Computed values

[DFT-PBEsol] tetragonal K2Li2OI2 (I4/mmm): electron effective mass m* = 0.34 m_0
[r2SCAN+D3(BJ)] orthorhombic GaLuO3 (Imm2): electron effective mass m* = 0.34 m_0
[DFT-PBEsol] orthorhombic ordered Zr0.5Ti0.5O2 (Cmmm), +2% equibiaxial strain in (001) (remark: doubtful): electron effective mass m* = 0.88 m_0
[PW91] monoclinic ordered K0.5Na0.5H2N (Pm), at a pressure of 4.5 GPa: electron effective mass m* = 0.41 m_0
[PBEsol+D3(BJ)] H2ZnSO5 (P-1) (remark: doubtful: the differences between the cells may be largely numerical noise or rounding): electron effective mass m* = 0.47 m_0
[DFT-PBEsol] triclinic Mg3GeZn2O6 (P1): electron effective mass m* = 0.43 m_0
[DFT-PBEsol] orthorhombic ordered Sc0.5Al0.5N (Pna21), -2.25% equibiaxial strain in (100) (remark: doubtful): electron effective mass m* = 0.94 m_0
[vdW-DF] monoclinic In2AlPAs2 (Cm), +1.6% strain applied along the [010] axis: electron effective mass m* = 0.08 m_0
[DFT-PBE] SnZrSi2O8 (I-4m2): electron effective mass m* = 0.41 m_0
[DFT-PBE] tetragonal perovskite PTO, +3% strain applied along the [110] axis (remark: doubtful): electron effective mass m* = 0.95 m_0
[r2SCAN+rVV10] Ta2O5 (Cmmm) (remark: doubtful): electron effective mass m* = 0.42 m_0
[DFT-PBEsol] monoclinic ordered In0.25Ga0.25Al0.5N (Cm), -2% equibiaxial strain in (001): electron effective mass m* = 0.20 m_0
[PW91] BaBrI, sheet: electron effective mass m* = 0.83 m_0
[PW91] orthorhombic CuTaS3 (Pnma), -1.2% equibiaxial strain in (001) (remark: doubtful: the gap is so narrow that the bands may be inverted): electron effective mass m* = 0.71 m_0
[PBE+D3(BJ)] CdHgCl2Br2 (P21/m), -1.6% uniaxial strain along [010]: electron effective mass m* = 0.35 m_0
[vdW-DF2] tetragonal Pb2SnTiO6 (P4/mmm) (remark: doubtful): electron effective mass m* = 0.75 m_0
[DFT-PBEsol] ZrSn2S6 (C2/m), -1.5% biaxial strain in the (001) plane: electron effective mass m* = 0.68 m_0
[mBJ] InAl3O6 (Pm): electron effective mass m* = 0.72 m_0
[r2SCAN+rVV10] willemite-II silicon nitride, +3% equibiaxial strain in (001), other strain components zero (remark: doubtful): electron effective mass m* = 0.67 m_0 [expt.: Si3N4 (amorphous): electron mass = 0.5 m_e (film, approximate value)]
[DFT (LDA)] In2Ga3P2As3 (Imm2), at 2 GPa: electron effective mass m* = 0.04 m_0
[DFT-PBE] orthorhombic gallium niobate (Cmmm): electron effective mass m* = 0.56 m_0
[PBE+D3(BJ)] Ga4TeSe2S (P3m1), P3m1 order with 25% unlike pairs: electron effective mass m* = 0.12 m_0
[mBJ] InAl3N4 (Cm): electron effective mass m* = 0.30 m_0
[DFT-PBEsol] monoclinic magnesium metatitanate (C2/m), +3% equibiaxial strain in (001), other strain components zero: electron effective mass m* = 4.82 m_0